Computed values

[r2SCAN] HoMnGe (Pnma): interband ε2 (3 eV) = 11, interband ε2 (5 eV) = 9.1